Simulation summary

monoclinic CuCaBaO3 (C2/m)
functional: r2SCAN shifted to the HSE06 gap
index of refraction for c-polarized light (589 nm): 1.95
refractive index at 589 nm normal to the bc plane: 2.11
n (E ∥ b, λ = 589 nm): 2.90